DFT results

monoclinic ordered In0.5Ga0.5Se (Cm), sheet, 2-layer; HSE06@PBE; calculated smallest valence-to-conduction band gap at the same k-point 1.876 eV